Simulation summary

At the HISS level, Mg_Pt in PtCu3 (Pm-3m, cubic) (1 out of 8) shows an average DOS within approximately ±0.4 eV of the Fermi level of 0.178 states/eV per atom. At the LDA level, Cd_Zr (6-fold site) in Zr3AlC2 MAX phase (1 out of 18) shows an average DOS within approximately ±0.4 eV of the Fermi level of 0.344 states/eV per atom. At the GGA-PBEsol level, NbPt7 (Fmmm, orthorhombic) shows an average DOS within approximately ±0.4 eV of the Fermi level of 0.901 states/eV per atom. According to r²SCAN, TiRuIrSn (Imm2, orthorhombic) has an average DOS within approximately ±0.4 eV of the Fermi level of 0.327 states/eV per atom, a Voigt–Reuss–Hill shear modulus of 103.3 GPa, a VRH Young's modulus of 269.3 GPa, a ν_VRH of 0.303, a polycrystalline longitudinal sound velocity of 5.462 km/s and a transverse sound velocity vt of the polycrystalline aggregate of 2.903 km/s. At the BEEF-vdW level, a (100)-oriented surface of SrZn3 (C2/m, monoclinic) (10.6 Å thick) shows an average DOS within approximately ±0.4 eV of the Fermi level of 0.536 states/eV per atom. According to HSE, Zn substituting for In (next to 2 In and 10 Ir) in Ir5In3 (Cmmm) (8.33% Zn) has an average DOS within approximately ±0.4 eV of the Fermi level of 0.500 states/eV per atom. At the HSEsol level, Pd3PtGe2 (C2/c, monoclinic) shows an average DOS within approximately ±0.4 eV of the Fermi level of 0.149 states/eV per atom. According to GGA-PBEsol, Ni substituting for Pd in Ca4PdAg (P4/mcc) (1 in 4) has an average DOS within approximately ±0.4 eV of the Fermi level of 0.727 states/eV per atom.